* a-In-Zn-O (cation ratio In:Zn = 1:5), O atom (neighbours Zn at 1.96 Å (which has 4 O), Zn at 2.00 Å (4 O), Zn at 2.12 Å (4 O), In at 2.24 Å (6 O)), quenched structure 6, no defects, broadening of 1 eV, energy axis shifted so the ZnO peak matches experiment: r2SCAN with half a core hole (remark: such values missed their lab check; a learned potential made the glass) photon energy at which the O K-edge absorption cross section first reaches 0.25 Mb 531.21 eV, centre of gravity of the oxygen K-edge X-ray absorption spectrum over 528–548 eV 538.61 eV, O K-edge XAS peak position (1st of 2 peaks) 533.6 eV, O K-edge XAS peak position (peak 2 of 2) 538.8 eV
* overlayer of Al₂O₃ on (001)-oriented In₀.₅Ga₀.₅As terminated by cations, added O atom (bonded to 1 H at 0.96 Å and 1 Ga at 1.83 Å with an angle of 110°; 0.3 Å into the amorphous Al2O3 from the interface) at a Ga dangling bond (backed by two As and one O) with added OH (charge 0; 0.2 Å into the amorphous Al2O3 from the interface) in a stack: r2SCAN ΔSCF on HSE06 geometries (remark: atoms' shifts narrowly missed their lab check; one small model of the interface; the alloy is an ordered stand-in) O 1s BE shift (reference: mean peak position inside the amorphous Al₂O₃, defect absent) -0.57 eV
* MeOH adsorbed on diamond(111), with one H on each top C atom, associative (non-dissociative) adsorption at 1.14 nm⁻²: r2SCAN+rVV10 min. nonbonded d(O···H), O in adsorbate, H in surface 2.65 Å, largest change in carbon-oxygen bond length on adsorption 0.001 Å, largest change in carbon-hydrogen bond length on adsorption 0.001 Å, largest change in oxygen-hydrogen bond length on adsorption 0.001 Å
* reaction Al(dmap)Cl* → Al(dmap)* + Cl* on Al-terminated Ni2Al3(10-11), dmap: 1-dimethylamino-2-propoxide: rev-vdW-DF2 (remark: this method missed its lab check; an earlier saddle may be higher) E_a from the adsorbed reactant 0.39 eV